Task: estimate the DD-r²SCAN result for Y_{In} in bixbyite In₂O₃ in Ia-3 (indium site having 6 oxygen neighbours, mean distance 2.19 Å, excess of spin-up over spin-down worth 1 μB at charge +1 and 0 μB at charge 0).
Answer: mass-weighted displacement ΔQ between the charge states (+1/0) 3.24 amu^½ Å and largest displacement of an atom between the charge states (+1/0) 0.28 Å

Task: estimate the DFT-HSE06 result for Lu_{Hf}–Lu_{Hf} in m-HfO₂ (net spin moment: 1 μB for charge -1, 0 μB for charge -2, metastable defect configuration for charge -2) (remark: one charge is never the lowest (negative U); the pair isn't bound at some charges).
Answer: mass-weighted displacement ΔQ between the charge states (-1/-2) 3.39 amu^½ Å and largest displacement of an atom between the charge states (-1/-2) 0.18 Å